Cu2InPSe4 [I-42m] by DFT-r2SCAN (remark: doubtful: the gap is so narrow that the bands may be inverted) -> hole mass (harmonic mean over directions) 1.960 m_e
Li2TlAlSe4 [I-4] by PBEsol+D3(BJ) -> hole mass (harmonic mean over directions) 0.469 m_e
indium gallium aluminum antimonide In2Ga2AlSb5 [Imm2] by DFT-r2SCAN -> hole mass (harmonic mean over directions) 0.072 m_e
potassium thallium bromide K3TlBr4 [Pm-3m] by TASK -> hole mass (harmonic mean over directions) 0.477 m_e